Task: estimate the r²SCAN result for BaGeMoO6 (space group P312) (remark: has imaginary modes).
Answer: most imaginary phonon frequency -50 cm-1 and highest phonon frequency 776 cm-1

Task: estimate the r2SCAN + SOC result for monoclinic CdCu2GeTeS3 (space group Cm, monoclinic) (remark: The undoped crystal's own electrons and holes change the coefficient by 10 μV/K or more up to 10¹⁸ per cm³ at 600 K and up to 10¹⁹ at 900 K, and the second set's often at heavier doping and lower temperature too. Those values, of which some even have their sign reversed, hang on the gap, and on giving electrons and holes the same relaxation time. r2SCAN usually makes a gap too narrow. HSE06 gives these bands a gap of 1.17 eV).
Answer: undoped conductivity over relaxation time (third, 300 K) 8.7e-05 ×10¹⁸ per Ω m s, undoped conductivity over relaxation time (third, 600 K) 0.033 ×10¹⁸ per Ω m s and undoped conductivity over relaxation time (third, 900 K) 0.29 ×10¹⁸ per Ω m s

Task: estimate the r2SCAN + SOC result for electron transport in monoclinic SnSr5Se6 (space group C2/m, monoclinic).
Answer: Seebeck coefficient at 600 K (doping 1e+18 per cm³) -585 μV/K, Seebeck coefficient at 600 K (doping 1e+19 per cm³) -388 μV/K, Seebeck coefficient at 600 K (doping 1e+20 per cm³) -198 μV/K and Seebeck coefficient at 600 K (doping 1e+21 per cm³) -52 μV/K

Q: What does r²SCAN give for hexagonal Ag4CaBa (space group P6/mmm, hexagonal)?
A: The phonon energy below which half of the resistivity at 77 K lies is 6.6 meV.

Q: What does HSE06 + SOC give for electron transport in tetragonal AlGaP2 (space group P-4m2, tetragonal)?
A: The highest power factor over relaxation time (with a coefficient of at least 100 microvolt per K, 600 K) is 36 ×10¹⁰ W/(m K² s).

Q: What does r2SCAN+U+rVV10 give for CoMn3O8 (space group R-3m)?
A: The vibrational free energy (50 K) is 83 meV/atom, the vibrational free energy (100 K) is 82 meV/atom, the vibrational free energy (200 K) is 77 meV/atom, the vibrational free energy (298 K) is 67 meV/atom, the vibrational free energy (600 K) is 2 meV/atom and the vibrational free energy (1000 K) is -138 meV/atom.

Q: What does r²SCAN give for hexagonal Zn3YN3 (space group P63/mmc, hexagonal)?
A: The highest polar longitudinal frequency is 626 cm-1.

Task: estimate the r²SCAN result for orthorhombic calcium zirconium trioxide (space group Cmcm, orthorhombic) (600 K).
Answer: median speed (heat carriers along the worst direction) 2.4 km/s and median lifetime (heat carriers along the worst direction) 1.8 ps

Q: What does r2SCAN + SOC give for BiTeS (space group C2/m) (remark: The undoped crystal's own electrons and holes change the coefficient by 10 μV/K or more up to 10²⁰ per cm³ at 300 K, up to 10²⁰ at 600 K and up to 10²¹ at 900 K, and the second set's often at heavier doping and lower temperature too. Those values, of which some even have their sign reversed, hang on the overlap, and on giving electrons and holes the same relaxation time. r2SCAN can close a real gap. HSE06 gives these bands no gap)?
A: The undoped conductivity over relaxation time (third, 300 K) is 4.3 ×10¹⁸ per Ω m s, the undoped conductivity over relaxation time (third, 600 K) is 4.9 ×10¹⁸ per Ω m s and the undoped conductivity over relaxation time (third, 900 K) is 5.5 ×10¹⁸ per Ω m s.

Task: estimate the r2SCAN + SOC result for electron transport in α-rubidium azide (space group I4/mcm, tetragonal).
Answer: highest power factor over relaxation time (with a coefficient of at least 100 microvolt per K, 300 K) 6.1 ×10¹⁰ W/(m K² s)

Q: What does r²SCAN give for paratellurite (tellurium(IV) oxide) (600 K)?
A: The lattice thermal conductivity (a) is 1.8 W/(m K), the lattice thermal conductivity (b) is 1.8 W/(m K) and the lattice thermal conductivity (c) is 1.9 W/(m K).

Task: estimate the r2SCAN+rVV10 result for triclinic CoGd7I12 (space group P1, triclinic) (300 K).
Answer: lattice thermal conductivity (a) 0.63 W/(m K), lattice thermal conductivity (b) 0.63 W/(m K) and lattice thermal conductivity (c) 0.65 W/(m K)